We ran DFT-HSE06 on the point defect K$_{Al}$ in 2H-aluminum nitride (charge -1, spin 1/2, about Cs symmetry, nucleus: Al with 4 N at 1.86 to 1.89 Å, 1.88 Å from the atom with the most spin, mean of 2 alike) (remark: the isotropic part lacks core polarization) and found that its principal ²⁷Al hyperfine coupling of smallest magnitude is -26.2 MHz, its ²⁷Al principal hyperfine constant A$_{ii}$ (middle in magnitude) is -28.1 MHz and its ²⁷Al principal hyperfine constant A$_{ii}$ (largest in magnitude) is -28.7 MHz.